ωB97M-V//PBE0-D3(BJ) gives the gas-phase reaction ScCl3(thf) → ScCl3 + THF (thf: tetrahydrofuran) (remark: not checked against measurements) a bond dissociation enthalpy (BDE) at 298 K of 160.0 kJ mol⁻¹, a ΔG (298 K, 1 bar) of 114 kJ mol⁻¹, a ΔG (500 K, 1 bar) of 81 kJ mol⁻¹ and a ΔG (700 K, 1 bar) of 49 kJ mol⁻¹.
rev-vdW-DF2//r2SCAN+rVV10 gives the etch step (*O)3SiF + HF(g) → (*O)2SiF2 + *OH (HF breaking the Si-O back bond, with a neighbouring group of the surface as the proton's relay) on amorphous SiO2 with 4.1 OH per nm² (at a site where one Si atom starts bonded to F at 1.58, O at 1.60, O at 1.61, O at 1.63 Å, 1.45 nm² cell) (remark: not checked against measurements; one patch of a glass that a learned potential made; one site of one small amorphous model; the reference surface relaxed to a lower form; the surface is metastable, as it has a lower form) a pre-reaction adsorption energy, negative for a bound state of -0.53 eV and an energy change from the separated reactants to the product of -1.33 eV.
RPBE//rev-vdW-DF2 gives the reaction Ir(CH2CHCHCH2)Cp(g) + 5/4 NH3(g) → Ir(s) + 3/4 CpH(g) + CH2CHCHCH2(g) + 5/4 HCN(g) + 3/2 H2(g) (remark: this method missed its lab check, putting depositions too far uphill) an electronic energy of reaction of 1.73 eV, a reaction free energy at 200 °C with each gas at 1 bar of -0.38 eV, a reaction free energy at 300 °C with each gas at 1 bar of -0.73 eV and a reaction free energy at 400 °C with each gas at 1 bar of -1.08 eV.
rev-vdW-DF2 with spin-orbit coupling predicts that a 3-layer stack of H-MoTe2 in AbA CaC AbA stacking (sites lettered from the bottom, anions in capitals) (remark: not checked against measurements) has a K-point valence band edge referenced to the upper vacuum level of -4.947 eV, a fraction of the VBM state localized on layer 1 from the bottom of 49 %, a fraction of the VBM state localized on layer 2 from the bottom of 2 %, a fraction of the VBM state localized on layer 3 from the bottom of 49 %, a CBM at 0.60 of Γ→K vs. vacuum (top surface) of -4.128 eV and a share of the CBM partial charge density in layer 1 from the bottom of 22 %.
harmonic transition-state theory on rev-vdW-DF2 predicts that the elementary step *SiCl2N(C(CH3)(NCH3))(CH3) → *SiClN(C(CH3)(NCH3))(CH3) + *Cl over IrSi(011) (Si-terminated, cell with b < a < c) (remark: this method missed its lab check on barriers) has a 200 °C forward rate constant, log10(k/s⁻¹) of 12.1, a 300 °C forward rate constant, log10(k/s⁻¹) of 12.1, a 400 °C forward rate constant, log10(k/s⁻¹) of 12.2 and a log10(k_rev/s⁻¹) at 300 °C, per site at unit coverages of 5.6.
ωB97M-V//ωB97X-D3(BJ) predicts that gaseous MoCl(NH2) (name: amidochloromolybdenum) (remark: a ground state's spin is unsure) has a Mo(4d) character of the attached electron's orbital at the anion's equilibrium geometry of 65 %, a N(2p) character of the attached electron's orbital at the anion's equilibrium geometry of 22 %, a Cl(3p) character of the attached electron's orbital at the anion's equilibrium geometry of 7 %, a proportion of the added electron's orbital lying outside the occupied shells of the free atoms at the optimized anion geometry of 5 % and an RMS radius of the excess-electron orbital in the relaxed anion of 1.7 angstrom.
PBE0-D3(BJ) gives the gas-phase reaction GaMe2F → GaMeF + Me a Ga-C bond length to the leaving ligand in the reactant of 1.941 angstrom, a total WMBO to the leaving ligand of 0.88, a relaxed force constant of the bond that breaks of 244 N/m, a sum of Bader atomic charges over the leaving ligand in the reactant of -0.38 e and a vertical electronic dissociation energy (unrelaxed fragments) of 355 kJ mol⁻¹.
DFT (r2SCAN) gives the (001)-oriented ZrSi2–O–ZrSi2 sandwich with C49-structure leads and 7.3 interlayer atoms per nm² (from bottom to top, no twist between close-packed directions) (remark: an idealized interface; a lower structure may exist) a net Bader charge of the O normalized to interface area of -11.1 e/nm².
r2SCAN-D4//ωB97X-D3(BJ) predicts that the gas-phase dissociation SiMe2Br2 → SiMeBr2 + CH3 (remark: not checked against measurements) has a bond dissociation energy at 0 K of 3.56 eV.
DFT (r2SCAN) predicts that fluorine substituting for oxygen in amorphous indium gallium zinc oxide (In:Ga:Zn = 1:1:2) (charge -1, as a fluoride ion, with two electrons trapped near it, with F bonded to Zn at 2.05 Å, In at 2.13 Å) (remark: a learned potential made the glass; in a larger cell the conduction band may take its electrons) has a highest defect-mode frequency in the harmonic, fixed-host approximation of 394 cm⁻¹ and a net Bader charge of that fluorine atom of -0.80 e.
RPBE at r2SCAN's lattice gives the H_i–Mg_Zn complex in InGaZnO4 (IGZO) (No. 10) (Ga/Zn row ordering, q = +1, point group C1) a H–O bond length at the defect of 0.978 angstrom and a H···O distance from the defect H atom to the nearest acceptor it points toward of 2.066 angstrom.
r2SCAN + Boltzmann transport with a constant mean free path gives the La-Pd-Cd compound LaPdCd (No. 189) (r2SCAN lattice parameters and atomic positions) (remark: this method missed its lab check) an apparent charge-carrier density from the modulus of the mean Hall constant at 295 K of 5.05 ×10²² cm⁻³ and a ratio of Hall mobility to mean free path (in nm) at 295 K of 0.689 cm²/(V s).
optB88-vdW//rev-vdW-DF2 gives Ti(CH3CH(CH3)O)(NH3)* on N–Ti-terminated TiN(100) (remark: the same calculation in rev-vdW-DF2 missed its lab check) a formation energy w.r.t. Ti(s) + CH4(g) + H2O(g) + NH3(g) + H2(g) of 0.27 eV.
DFT (r2SCAN) gives the Si_Hf–F_O complex in ordered Hf0.5Zr0.5O2 (No. 7) (ordered alloy, lowest-energy configuration for each charge state) (remark: not checked against measurements) an Ω_rel for q = +1 with E_F at the valence-band maximum of 4.9 Å3, a relaxation volume ΔV_rel of the +1 charge state, Fermi energy at the conduction band edge of 7.0 Å3, a dE_f/dε_∥ ((001) biaxial strain, tension positive, charge state +1, E_F = E_VBM) of -98 meV/% and a rate of change of formation energy with axial tensile strain, stress applied along [100] only, charge +1, electron chemical potential at the valence band maximum of -80 meV/%.
DD-RSH-CAM gives B_i in alpha-aluminum fluoride (No. 167) a distance between B and its nearest neighbor F in the +3 charge state of 1.31 angstrom, a distance between B and its nearest neighbor F in the +1 charge state of 1.42 angstrom, a distance between B and its nearest neighbor F in the 0 charge state of 1.27 angstrom, a distance between B and its nearest neighbor F in the -1 charge state of 1.35 angstrom and a distance between B and its nearest neighbor F in the -3 charge state of 1.51 angstrom.
detailed balance with unit sticking on optB88-vdW//rev-vdW-DF2 predicts that surface-bound AlBr on aluminum-terminated Al3Ta(110) (remark: the same calculation in rev-vdW-DF2 missed its lab check on binding energies; the surface itself rearranges; some starts fell apart, so it may be short-lived) has a base-10 logarithm of the desorption rate constant in s⁻¹ at 200 °C of 1.0, a base-10 logarithm of the desorption rate constant in s⁻¹ at 300 °C of 3.6 and a base-10 logarithm of the desorption rate constant in s⁻¹ at 400 °C of 5.4.